DFT results

Formula; Space group; System; Functional; Length of lattice vector a [Å]; Lattice constant c [Å]; Average distance from the impurity site to the 12 nearest atoms [Å]; Relative change in volume per atom [%]
MoNi2Al; P4/mmm; Mn substitutional on Mo, 1-in-8 replacement; r²SCAN; 2.693; 6.759; 2.674; -0.166